Simulation summary

rev-vdW-DF2 predicts that the reaction Zr(CH3)Cp2Cl* + H* → ZrCp2Cl* + CH4* on Al-terminated D023-ZrAl3(110) has a Zr–C distance in the transition state, breaking bond of 2.51 angstrom, a length of the forming C-H bond in the transition state of 1.43 angstrom, a magnitude of the TS imaginary frequency with the slab atoms held fixed of 1019 1/cm, a Q_ads^TS (Bader, net) of -0.55 e and an E_ZPE(TS) − E_ZPE(IS) of 0.04 eV.
RPBE//rev-vdW-DF2 predicts that the elementary step *SiH3N(CH3)2 → *SiH2N(CH3)2 + *H on Si-terminated C54-TiSi2(111) in the presence of 3.7 preadsorbed N(CH3)2 per nm² (supercell area of 1.36 nm²) (remark: an adsorbed state may be short-lived; it may split as it lands; the layer rearranges into a higher form than its reference, and a lower one may exist; the reactant is unbound in this method, so this means little) has an energy barrier for the surface reaction from the adsorbed initial state of 1.31 eV.
optB88-vdW on rev-vdW-DF2 geometries predicts that an ordered monolayer of the phosphonic acid C11H23O3P (R-PO(OH)2 → RPO3H* + ½ H2, R = undec-10-enyl) on bare TiN(100) (3.74 molecules per nm², 1 per cell) (remark: this kind of calculation missed its lab check; such changes were mostly too negative; noisy by about 0.05 eV) has a work function difference (coated minus uncoated) of 0.72 eV.
RPBE predicts that Pd migration by the vacancy mechanism in rock-salt ZrN [Fm-3m] (path: the lowest for long-range travel, on Zr's site, paired with a vacancy of Zr) (remark: a rival form or path lies close; not checked against measurements) has a lowest principal value of the migration dipole tensor, P_saddle − ⟨P_ground⟩ with the ground state averaged over its orientations (positive when it dilates the lattice) of -2.6 eV, an intermediate principal value of the saddle-point elastic dipole tensor relative to the orientation-averaged ground state (positive = expansive) of 5.9 eV and a maximum eigenvalue of the elastic dipole difference P_saddle − ⟨P_gs⟩, with ⟨ ⟩ the average over orientations (positive = expansive) of 16.3 eV.